Within ωB97M-V//ωB97X-D3(BJ), gaseous MoO2H(iPr-amd) (name: (N,N'-diisopropylacetamidinato)hydridodioxomolybdenum) is found to have a contribution of molybdenum 4d atomic orbitals to the molecular orbital holding the excess electron in the relaxed anion of 68 %, a contribution of oxygen 2p atomic orbitals to the molecular orbital holding the excess electron in the relaxed anion of 18 %, a contribution of carbon 2p atomic orbitals to the molecular orbital holding the excess electron in the relaxed anion of 5 %, a fraction of the relaxed anion's excess-electron orbital outside the occupied free-atom shells of 5 % and a r.m.s. radius of the attached electron's orbital in the geometry-optimised anion of 1.6 Å.